Calculated properties

compound & case & theory & remark & result \\
\hline
initially clean rutile GeO$_{2}$(110) with 5.6 adsorbed HF molecules per nm² & 1.07 nm² cell & r2SCAN+rVV10 & sensitive to the slab's thickness & Q$_{Bader}$ (mean, before modification) of surface Ge that ends up bonded to 1 added F 2.53 e; Q$_{Bader}$ (mean, after modification) of surface Ge bonded to 1 added F 2.63 e; avg. Ge-O back bond length, surface before modification, intact bonds, surface Ge with 1 added F 1.852 Å; average backbond length to O after the modification for surface Ge bound to 1 of the added F (intact backbonds only) 1.899 Å \\
diamond(111), with one H on each top C atom, after adsorbing 2.3 HF per nm² & 0.88 nm² cell & r2SCAN+rVV10 & a rebuilt layer, which a real surface needn't reach & Q$_{Bader}$ (mean, before modification) of surface C that ends up bonded to 1 added F 0.02 e; Q$_{Bader}$ (mean, after modification) of surface C bonded to 1 added F 0.34 e; mean C–C back-bond length before modification, for back bonds that stay intact, surface C bonded to 1 of the added F 1.532 Å; post-modification average C–C back-bond distance (unbroken bonds) at surface C sites with 1 added F 1.575 Å \\
Cl-adsorbed Au(111) (θ = 6.9 Cl/nm², initially adsorbate-free surface) & 0.87 nm² cell & r2SCAN+rVV10 & a rebuilt layer, which a real surface needn't reach & Q$_{Bader}$ (mean, before modification) of surface Au that ends up bonded to 1 added Cl -0.03 e; Q$_{Bader}$ (mean, after modification) of surface Au bonded to 1 added Cl 0.15 e; mean Au–Au back-bond length before modification, for back bonds that stay intact, surface Au bonded to 1 of the added Cl 2.907 Å; post-modification average Au–Au back-bond distance (unbroken bonds) at surface Au sites with 1 added Cl 2.886 Å \\
initially bare Ru(10-10), after adsorbing 1.1 N per nm² & 0.92 nm² cell & r2SCAN+rVV10 & r2SCAN+rVV10's magnetism here may be an artefact & Q$_{Bader}$ (mean, before modification) of surface Ru that ends up bonded to 1 added N -0.04 e; Q$_{Bader}$ (mean, after modification) of surface Ru bonded to 1 added N 0.26 e; mean Ru–Ru back-bond length before modification, for back bonds that stay intact, surface Ru bonded to 1 of the added N 2.633 Å; post-modification average Ru–Ru back-bond distance (unbroken bonds) at surface Ru sites with 1 added N 2.671 Å \\
monolayer H-terminated Ge(111) (one H per top Ge atom) after adsorbing 3.2 HCl molecules per nm² & 1.25 nm² cell & r2SCAN+rVV10 & a rebuilt layer, which a real surface needn't reach & Q$_{Bader}$ (mean, before modification) of surface Ge that ends up bonded to 1 added Cl 0.31 e; Q$_{Bader}$ (mean, after modification) of surface Ge bonded to 1 added Cl 0.56 e; mean Ge–Ge back-bond length before modification, for back bonds that stay intact, surface Ge bonded to 1 of the added Cl 2.438 Å; post-modification average Ge–Ge back-bond distance (unbroken bonds) at surface Ge sites with 1 added Cl 2.431 Å \\
(100) surface of Si$_{0.5}$Ge$_{0.5}$, reconstructed p(2×2) with buckled dimers and initially bare, after adsorbing 8.2 Br per square nanometre & 1.23 nm² cell & r2SCAN+rVV10 & a rebuilt layer, which a real surface needn't reach; one random arrangement of the alloy & Q$_{Bader}$ (mean, before modification) of surface Si that ends up bonded to 1 added Br 0.06 e; Q$_{Bader}$ (mean, after modification) of surface Si bonded to 1 added Br 0.65 e \\
Br-adsorbed Rh(100) (θ = 10.5 Br/nm², initially adsorbate-free surface) & 1.15 nm² cell & r2SCAN+rVV10 & a rebuilt layer, which a real surface needn't reach; its electronic state is in doubt; r2SCAN+rVV10's magnetism here may be an artefact & Bader charge before modification (mean), lifted surface Rh bonded to 5 added Br -0.04 e; mean Bader charge after the modification, lifted surface Rh bonded to 5 Br of the added atoms 0.70 e \\
Br-adsorbed W(110) (θ = 14.2 Br/nm², initially adsorbate-free surface) & 0.85 nm² cell & r2SCAN+rVV10 & a rebuilt layer, which a real surface needn't reach & Q$_{Bader}$ (mean, before modification) of surface W that ends up bonded to 2 added Br -0.07 e; Q$_{Bader}$ (mean, after modification) of surface W bonded to 2 added Br 0.30 e; mean W–W back-bond length before modification, for back bonds that stay intact, surface W bonded to 2 of the added Br 2.716 Å; post-modification average W–W back-bond distance (unbroken bonds) at surface W sites with 2 added Br 2.722 Å \\
H-adsorbed Co(0001) (θ = 1.6 H/nm², initially adsorbate-free surface) & 0.63 nm² cell & r2SCAN+rVV10 & - & Q$_{Bader}$ (mean, before modification) of surface Co that ends up bonded to 1 added H -0.02 e; Q$_{Bader}$ (mean, after modification) of surface Co bonded to 1 added H 0.08 e; mean Co–Co back-bond length before modification, for back bonds that stay intact, surface Co bonded to 1 of the added H 2.442 Å; post-modification average Co–Co back-bond distance (unbroken bonds) at surface Co sites with 1 added H 2.456 Å \\
initially bare tetragonal SrTiO3(001), TiO2-ended, after replacing 0.8 O per nm² by S & 1.21 nm² cell & r2SCAN+rVV10 & a rebuilt layer, which a real surface needn't reach & Q$_{Bader}$ (mean, before modification) of surface Ti that ends up bonded to 1 added S 2.29 e; avg. Ti-O back bond length, surface before modification, intact bonds, surface Ti with 1 added S 1.924 Å; average backbond length to O after the modification for surface Ti bound to 1 of the added S (intact backbonds only) 1.919 Å \\
ZrN(100) + 2.4 Br/nm² (adsorbed on the bare surface) & 0.84 nm² cell & r2SCAN+rVV10 & - & Q$_{Bader}$ (mean, before modification) of surface Zr that ends up bonded to 1 added Br 1.99 e; Q$_{Bader}$ (mean, after modification) of surface Zr bonded to 1 added Br 2.17 e; avg. Zr-N back bond length, surface before modification, intact bonds, surface Zr with 1 added Br 2.268 Å; average backbond length to N after the modification for surface Zr bound to 1 of the added Br (intact backbonds only) 2.311 Å \\
initially bare anatase TiO2(001), after adsorbing 7.0 HCl per nm² & 1.28 nm² cell & r2SCAN+rVV10 & a rebuilt layer, which a real surface needn't reach; the starting surface has a lower form & Q$_{Bader}$ (mean, before modification) of surface Ti that ends up bonded to 1 added Cl 2.29 e; Q$_{Bader}$ (mean, after modification) of surface Ti bonded to 1 added Cl 2.31 e; avg. Ti-O back bond length, surface before modification, intact bonds, surface Ti with 1 added Cl 1.929 Å; average backbond length to O after the modification for surface Ti bound to 1 of the added Cl (intact backbonds only) 1.919 Å \\